First-principles data

WN (P63/mmc); GGA-PBE; average DOS within approximately ±0.4 eV of the Fermi level 0.344 states/eV per atom
CGeSi$_2$ (#156), neutral $\mathrm{Va_{Ge}}$ center (site 3 of 3), calculated in a cell of 36 atoms; GGA-PBE; average DOS within approximately ±0.4 eV of the Fermi level 0.172 states/eV per atom
Si$_4$TiW (#22), neutral $\mathrm{Va_{W}}$ center, calculated in a cell of 36 atoms; optB86b-vdW; average DOS within approximately ±0.4 eV of the Fermi level 0.346 states/eV per atom
Au$_2$La (#74), neutral $\mathrm{Va_{La}}$ center, calculated in a cell of 24 atoms; revPBE; average DOS within approximately ±0.4 eV of the Fermi level 0.665 states/eV per atom
Ge$_3$Ti$_5$ (#193); RPBE; average DOS within approximately ±0.4 eV of the Fermi level 0.712 states/eV per atom
Au$_2$CuSn$_3$ (#193), $\mathrm{Ag_{Cu}}$ center, 16.7% Ag substitution; r²SCAN; average DOS within approximately ±0.4 eV of the Fermi level 0.340 states/eV per atom
MoNb (#65), -1.5% biaxial strain in the (100) plane; GGA-PBEsol; average DOS within approximately ±0.4 eV of the Fermi level 0.647 states/eV per atom
Se$_4$SnW (#187), $\mathrm{Ta_{W}}$ center, 1 out of 4; r2SCAN+rVV10; average DOS within approximately ±0.4 eV of the Fermi level 0.248 states/eV per atom
GeNi$_4$Si (#31); GGA-PBEsol; average DOS within approximately ±0.4 eV of the Fermi level 0.438 states/eV per atom
Ag2Ti2SiGe (Pmn21); r²SCAN; average DOS within approximately ±0.4 eV of the Fermi level 0.690 states/eV per atom
Hg$_3$Mg$_5$ (#193); r²SCAN; average DOS within approximately ±0.4 eV of the Fermi level 0.281 states/eV per atom
AuNb$_3$ (#223), $\mathrm{Pt_{Au}}$ center, 1 out of 8; GGA-PBEsol; average DOS within approximately ±0.4 eV of the Fermi level 1.137 states/eV per atom
B19′ NiTi, -1.5% biaxial strain in the (010) plane; GGA-PBE; average DOS within approximately ±0.4 eV of the Fermi level 0.931 states/eV per atom
Ge$_2$HfSi$_2$Ti$_3$ (#69); GGA-PBEsol; average DOS within approximately ±0.4 eV of the Fermi level 0.614 states/eV per atom
α-tungsten carbide; SCAN; average DOS within approximately ±0.4 eV of the Fermi level 0.144 states/eV per atom
tetragonal WSi2 (I4/mmm), Ta substituting for W, 1 in 9; GGA-PBE; average DOS within approximately ±0.4 eV of the Fermi level 0.167 states/eV per atom
IrPtSi2 (Pmn21), (100) surface, 7.1 Å film; GGA-PBEsol; average DOS within approximately ±0.4 eV of the Fermi level 0.444 states/eV per atom
Ge$_2$SiSn (#156), neutral $\mathrm{Va_{Sn}}$ center, calculated in a cell of 36 atoms; DFT-LDA; average DOS within approximately ±0.4 eV of the Fermi level 0.206 states/eV per atom
AsMn$_2$Na$_2$Sb (#99), $\mathrm{Cu_{Mn}}$ center, 25% Cu substitution; GGA-PBEsol (remark: not the ground state); average DOS within approximately ±0.4 eV of the Fermi level 0.595 states/eV per atom; spin polarization near E$_F$ -12.38 %; net spin magnetisation per cell 11.33 μ_B; max. atomic spin moment m$_s$ 3.506 μ_B
Ta2Nb4C3 (Cm), Sn substituting for Ta (site 2 of 2), 1 in 6; r2SCAN+SOC; average DOS within approximately ±0.4 eV of the Fermi level 0.328 states/eV per atom
AlB2-type zirconium diboride, $\mathrm{Hf_{Zr}}$ center, 1 out of 8; GGA-PBEsol; average DOS within approximately ±0.4 eV of the Fermi level 0.096 states/eV per atom
Hf3ZrTi2N6 (P2/m); revPBE; average DOS within approximately ±0.4 eV of the Fermi level 0.368 states/eV per atom
MgMnMo$_2$N$_4$ (#164); DFT-LDA; average DOS within approximately ±0.4 eV of the Fermi level 0.303 states/eV per atom; spin polarization near E$_F$ 6.82 %; max. atomic spin moment m$_s$ 1.583 μ_B
NiPtTe$_4$ (#12); PBE+D3(BJ); average DOS within approximately ±0.4 eV of the Fermi level 0.475 states/eV per atom; directionally averaged bare plasma frequency 4.752 eV; ρ$_{0λ}$ averaged over transport directions 14.97 10⁻¹⁶ Ω m²; E$_{mix}$ (ref. NiTe$_2$ and PtTe$_2$, both P$\bar{3}$m1) 10.92 meV per atom